DFT results

With PBEsol, we obtain for GdSnC (space group P4/nmm) (remark: doubtful) a near-E_F spin polarization of 9.16 %.

With TASK, we obtain for WCu5 (space group R32) a near-E_F spin polarization of 31.59 % and a maximum local spin moment of 1.052 μ_B.

Calculations on corundum-type V2O3 (space group R-3c) (+2.4% uniaxial strain along [0001]) with r2SCAN (remark: doubtful: two programs disagree under PBEsol) yield a near-E_F spin polarization of 100 %.

With MS-B86bl, we obtain for ErFe2Si2 (space group I4/mmm) a near-E_F spin polarization of -74.94 % and a maximum local spin moment of 2.635 μ_B.